First-principles data

crystal & symmetry & method & result \\
\hline
HfRe$_2$S$_3$Se$_2$Te & Cm, monoclinic & r2SCAN+rVV10 & average distance d$_{avg}$ from Hf to the 6 nearest atoms 2.586 angstrom; average distance d$_{avg}$ from Re to the 6 nearest atoms 2.501 angstrom \\
HfZr$_2$TiSe$_8$ & C2/m, monoclinic & HSE06+D3 & average distance d$_{avg}$ from Hf to the 6 nearest atoms 2.654 angstrom; average distance d$_{avg}$ from Zr to the 6 nearest atoms 2.673 angstrom \\
HfSn$_2$S$_5$Se & Cm, monoclinic & HSE06+D3 & average distance d$_{avg}$ from Hf to the 6 nearest atoms 2.551 angstrom; average distance d$_{avg}$ from Sn to the 6 nearest atoms 2.591 angstrom \\